DFT-PBEsol gives trigonal YScAlN3 (P3m1) (uniaxial strain ε = +2% along [0001]) (remark: doubtful: the gap is so narrow that the bands may be inverted) a hole mass (harmonic mean over directions) of 0.424 m_e.